DFT results

Ag4Sn3Se8 (R-3m, #166), -0.8% biaxial strain in the (11-20) plane
functional: r2SCAN
mean atomic volume: 24.8 A^3/atom

CuFeBr2I2 (P1)
functional: MACE-MPA-0 (machine-learned potential)
mean atomic volume: 37.1 A^3/atom